First-principles data

cubic PdSn₂ (Fm3̄m)
functional: GGA-PBEsol
K_0: 92 GPa

Zr2Ir3Cd2 (R-3m)
functional: PET-OMat-S (machine-learned potential)
volume per atom: 19 Å3/atom

Zn4HgTe5 (R3m)
functional: r²SCAN
m_e*: 0.08 m_e

chalcopyrite ZnGeAs₂
functional: DFT-LDA
ΔE_f: -0.1 eV per atom
experiment: formation enthalpy -73.2 kJ/mol

tetragonal In₄N₂PAs (P4̄2m)
functional: HSE
calculated VBM–CBM gap: 0.0 eV

monoclinic Sr₂ZnGa₃ (Cm)
functional: HSE
remark: doubtful: it includes the strain energy of another functional's geometry
ΔE_f: -0.4 eV per atom

tetragonal LaRu₂Si₂B (P4/mmm)
functional: GGA-PBEsol
K_0: 179 GPa

rhombohedral AgSnP (R3m)
functional: PET-OMat-S+D3(BJ) (machine-learned potential)
isotropic shear modulus μ (Hill approximation): 12.35 GPa
E_VRH: 34.03 GPa
elastic constant C11: 62.95 GPa
elastic constant C12: 20.50 GPa
elastic constant C13: 27.74 GPa
elastic constant C33: 193.3 GPa

YAlCO (R-3m)
functional: r²SCAN
ε_s: 21

trigonal GaAlWO₆ (P3̄1c)
functional: GGA-PBEsol
calculated smallest direct gap: 2.675 eV

orthorhombic Ta₆AgPd₃ (Amm2)
functional: r²SCAN
remark: doubtful
electronic density of states near the Fermi level (within about 0.2 eV): 0.590 states/eV per atom

orthorhombic Ti₃NbSi₂ (Cmmm)
functional: SCAN
calculated VBM–CBM gap: 0.0 eV

trigonal NaGeSb (P3m1)
functional: HSE
volume per atom: 28 Å3/atom

tetragonal Bi₂O₂Se (I4/mmm), biaxial ε_∥ = +3%, (110) plane
functional: r²SCAN
E_strain: 15.74 meV per atom
half-trace of the in-plane stress tensor (compression negative): 4.455 GPa

Pd2NiSn (P4/mmm)
functional: WC
calculated VBM–CBM gap: 0.0 eV

orthorhombic InAl₅As₆ (C222)
functional: GGA-PBEsol
min. optical phonon freq. at Γ (imag. as negative): 64.59 1/cm
orientationally averaged electronic relative permittivity ε_r,∞: 10.17
mean κ_lat (T = 300 K): 23.13 W/(m K)
average κ_L at room temperature (isotopically pure): 23.16 W/(m K)
direction-averaged n(0): 3.189

orthorhombic Zr₂BC (Amm2)
functional: PET-MAD-S 1.6 (machine-learned potential)
remark: without LO-TO splitting
ω_max(Γ): 601 1/cm

SrLa (P4/nmm), on the lattice of CaLa
functional: WC
electronic density of states near the Fermi level (within about 0.2 eV): 1.170 states/eV per atom

tetragonal Ta₃Ru (P4/mmm)
functional: GGA-PBEsol
min. optical phonon freq. at Γ (imag. as negative): 116.8 1/cm

trigonal SiGe₄C (P3m1), at 3 GPa
functional: HSE
min. optical phonon freq. at Γ (imag. as negative): 65.95 1/cm

monoclinic InSeO₃F (P2₁/m)
functional: PBEsol+D3(BJ)
volume per atom: 15 Å3/atom

hexagonal AgCuGa₂O₄ (P6̄m2), biaxial ε_∥ = -1.2%, (0001) plane
functional: HSE
strain perpendicular to the (0001) plane: 0.443 %

orthorhombic InGa₂N₂As (Imm2)
functional: r²SCAN
d_max from As to its first coordination shell: 2.556 Å

triclinic TaNbW₁₀ (P1̄)
functional: SevenNet-0 (machine-learned potential)
volume per atom: 16 Å3/atom